- Pb5SnS5Te [P3m1], (11-20) biaxial strain, ε = -3%: optB88-vdW electronic DOS in a window of about ±0.4 eV centered on the Fermi energy 0.076 states/eV per atom